Computed values

[r²SCAN+rVV10 on rev-vdW-DF2 geometries] (110) face of bare tantalum, ordered monolayer of the alcohol C10H5F17O (R-OH → RO* + ½ H2, R = 1H,1H,2H,2H-perfluorodecyl) (remark: not checked against measurements; a small difference, which magnifies errors): energy change per molecule added on taking the packing density from 2.61 to 3.26 per nm² (negative if energy is released) = -3.8 eV, energy change per molecule added on taking the packing density from 3.26 to 3.72 per nm² (negative if energy is released) = -2.6 eV